Computed values

DFT-r2SCAN predicts that YZnSn$_{2}$ in P4/nmm, #129 has a cell volume per atom of 23.2 A^3/atom. MACE-MPA-0 (machine-learned potential) gives LaCrCl3F3 in Fmm2 a cell volume per atom of 25.6 A^3/atom. DFT-r2SCAN gives BaIr$_{4}$In$_{6}$ in I$\bar{4}$2m, #121 a cell volume per atom of 22.5 A^3/atom. DFT-PBEsol predicts that Ru$_{5}$Pt in P$\bar{6}$m2, #187 has a cell volume per atom of 13.6 A^3/atom. DFT-r2SCAN predicts that RhRu3Ni2 in Pm (remark: doubtful: a missing or small moment may come from starting with too little spin, or none) has a cell volume per atom of 12.7 A^3/atom. DFT-r2SCAN gives Ga$_{3}$Al$_{2}$AsP$_{3}$Sb in C2, #5 a cell volume per atom of 22.4 A^3/atom. DFT-PBEsol gives WRh2Al in P4/mmm a cell volume per atom of 13.8 A^3/atom. DFT-PBEsol predicts that CuGa$_{3}$P$_{2}$S$_{2}$ in P$\bar{4}$m2, #115 has a cell volume per atom of 19.2 A^3/atom.